Computed values

r2SCAN run on MAX-phase niobium gallium carbide finished: mass density = 7.69 g cm⁻³, energy relative to competing phases = -17 meV atom⁻¹, DOS at the Fermi level = 0.43 per eV per atom; vs expt.: density = 7.73 g/cm³
r²SCAN+rVV10 run on Ag3PSe4 in Pmn21 finished: mass density = 5.86 g cm⁻³, energy relative to competing phases = 15 meV atom⁻¹, atomization energy per atom = 3.12 eV atom⁻¹
anisotropic Eliashberg theory in r²SCAN run on Zr4BN2 in Cmcm finished: r2SCAN superconducting critical temperature from the anisotropic Eliashberg equations with any spin–orbit coupling (SOC) correction applied = 0.2 K
r2SCAN run on orthorhombic palladium monogermanide finished: r2SCAN resistivity of a square wire of width 8 nm at room temperature, including any spin-orbit correction = 24.3 μΩ·cm, Drude relaxation time at room temperature (r2SCAN, with any spin-orbit correction) = 12.2 fs, phonon contribution to the resistivity at 77 K from Ziman's formula with the r2SCAN functional and any spin-orbit coupling (SOC) correction = 2.78 μΩ·cm, r2SCAN plasma energy including any spin-orbit correction = 5.16 eV, d ln ρe-ph/dT at room temperature (r2SCAN, SOC-corrected where applicable) = 0.351 % per K, ρ_max/ρ_min over crystal directions = 1.27